According to hybrid DFT (HSE06), NiTaO4 in I41md has a net moment of 0.17 μB/atom.
At the DFT (r2SCAN) level, Au3GaO4 in C2 shows a net moment of 0.00 μB/atom.
According to DFT (r2SCAN), Ga4O5 in Pc has a net moment of 0.00 μB/atom.
At the DFT (r2SCAN) level, Au2FeZr5 in Pnma shows a net moment of 0.00 μB/atom.
At the r2SCAN+rVV10 level, LaTiAs2 in C2/m shows a net moment of 0.00 μB/atom.
According to DFT (r2SCAN), P2Sr2Ta in P-421m (remark: the magnetic order is undecided) has a net moment of 0.04 μB/atom.
At the DFT (r2SCAN) level, Al3Au4Mg in R3 shows a net moment of 0.00 μB/atom.
According to DFT (r2SCAN), Cu3InO6 in R-3m (remark: the magnetic order is undecided) has a net moment of 0.14 μB/atom.
According to DFT (r2SCAN), Gd4I20La9Na3Ru4 in P1 has a net moment of 0.00 μB/atom.
At the DFT (r2SCAN) level, AuMg2Zr in P3 (remark: the magnetic order is undecided) shows a net moment of 0.01 μB/atom.
At the r2SCAN+rVV10 level, RbKS2 in P-62m shows a net moment of 0.00 μB/atom.
At the DFT (r2SCAN) level, GdMoO5 in P21/c (remark: the magnetic order is undecided) shows a net moment of 0.00 μB/atom.